First-principles data

r2SCAN gives hexagonal-diamond Ge (+3.6% [11-20]/[0001] shear strain) an energy relative to the unstrained cell of 4.315 meV/atom and a shear stress of 1.575 GPa.